Computed values

Calculations on KCrSn2O6 in P2/m with r2SCAN+U yield a formation energy of -2.03 eV per atom.

Calculations on Rb2TlLuF6 in P-1 with HSE06 yield a formation energy of -3.17 eV per atom.